hexagonal NbSi2 [P6/mmm] / DFT-LDA / total energy with respect to the P6422 structure 505.6 meV/atom
TaAl2 [Fddd] / RPA@r²SCAN / total energy with respect to the P6422 structure -23.19 meV/atom